methylated amorphous SiO2 (a model of SiOCH), with 2.8 Si-CH3 and 1.4 OH per nm², reaction O-H* + SiH3(NiPr2) → O-SiH2(NiPr2)* + H2 (SiH3(NiPr2) = (diisopropylamino)silane), 1.45 nm² cell, gas at 10 Pa by transition-state theory on optB88-vdW//r²SCAN+rVV10 (remark: r2SCAN+rVV10 missed its lab check on sticking probabilities; one patch of a glass that a learned potential made; the slab may have a lower form; with estimated vibrations) → lg(k/s⁻¹) for the reaction starting from the adsorbed state, 250 °C -3.4
amorphous Si3N4 with 4.3 NH2 and 4.3 NH per nm², reaction N-H* + SiHCl3 → N-SiCl3* + H2, 1.16 nm² cell, gas at 10 Pa by transition-state theory on HSE06-D3(BJ)//r²SCAN+rVV10 (remark: r2SCAN+rVV10 missed its lab check on sticking probabilities; includes a surface proton's move; its edge-sharing tetrahedra may be unusually reactive; one patch of a glass that a learned potential made; other bonds change too; the slab has a lower form; with estimated vibrations) → lg(k/s⁻¹) for the reaction starting from the adsorbed state, 250 °C 3.5
bare Ru(0001) slab, reaction [C3H8N]* + HfCl4 → Cl* + [C3H8N]HfCl3* at a full inhibitor layer of trimethylamine (bound by NMe3 → C3H8N* + ½ H2; 3.2 per nm²), 1.57 nm² cell, gas at 10 Pa by transition-state theory on rev-vdW-DF2//r²SCAN+rVV10 (remark: not checked against measurements; from a constrained structure, not a true saddle; the top may be a constrained point on the way into the layer; with estimated vibrations) → lg(k/s⁻¹) for the reaction starting from the adsorbed state, 250 °C 8.7
amorphous HfO2 with 6.7 OH per nm², reaction O-H* + HfCp2Cl2 → O-Hf(C5H5)2Cl* + HCl (HfCp2Cl2 = dichlorobis(cyclopentadienyl)hafnium) at a full inhibitor layer of acetic acid (bound by AcOH + OH* → C2H3O2* + H2O; 6.7 per nm²), less one molecule per cell,, 1.19 nm² cell, gas at 10 Pa by transition-state theory on rev-vdW-DF2//r²SCAN+rVV10 (remark: not checked against measurements; a lower path may exist; a surface atom is drawn up, over an unknown barrier; an unconfirmed saddle; one patch of a glass that a learned potential made; with estimated vibrations) → lg(k/s⁻¹) for the reaction starting from the adsorbed state, 250 °C -5.7
a-Al2O3 slab with 7.2 surface OH per nm², reaction O-H* + Mo(MeCp)(CO)2(NO) → O-Mo(CO)2(NO)* + MeCpH (Mo(MeCp)(CO)2(NO) = dicarbonyl(methylcyclopentadienyl)(nitrosyl)molybdenum) at a full inhibitor layer of bis(dimethylamino)dimethylsilane (bound by SiMe2(NMe2)2 + H* → SiC4H12N* + C2H7N; 1.8 per nm²), less one molecule per cell,, 1.11 nm² cell, gas at 10 Pa by transition-state theory on ωB97M-V//r²SCAN+rVV10 (remark: not checked against measurements; one patch of a glass that a learned potential made; the slab has a lower form; with estimated vibrations) → lg(k/s⁻¹) for the reaction starting from the adsorbed state, 250 °C -4.1